Simulation summary

| formula | case | functional | remark | Rice-Wang ΔW<sub>sep</sub> per solute, solute retained on the cleaved MoSi<sub>2</sub> surface (< 0 embrittling) [eV] |
|---|---|---|---|---|
| Cl on the Mo site at the coincidence interface between tetragonal MoSi<sub>2</sub>(110) and Ti-terminated TiN(111) | 1 solute per 0.71 nm², 4:9 surface unit cell match, twist angle 0.1°, TiN strain 0.9% and 0.6% | RPBE | the same calculation in r2SCAN missed its lab check; an idealized interface, with no sites tried inside the TiN; the conductor would break within itself first | -3.41 |